crystal  space group  case  method  result
MgGeSb₂  P3m1  -  DFT-r2SCAN  density of states within about 0.2 eV of the Fermi level 0.364 states/eV per atom; mean Fermi velocity 3.222 10⁵ m/s
Fe₄Pd₄Ni  I4/mmm  (001) surface plane, 5.4 Å film  r2SCAN+rVV10  density of states within about 0.2 eV of the Fermi level 0.946 states/eV per atom; spin polarisation near the Fermi level -70.76 %; largest spin moment on one atom 3.268 μB